DFT results

monoclinic HfO2 [P21/c], Si on Hf's site next to Si on Hf's site, charge -1, spin 1/2, about C1 symmetry, nucleus: Si with 4 O at 1.66 to 1.72 Å, part of the defect, 3.97 Å from the atom with the most spin / r2SCAN on HSE06 geometries (remark: this charge is never the stable one) / integrated spin magnetization in the atom's Voronoi volume 0.002 electrons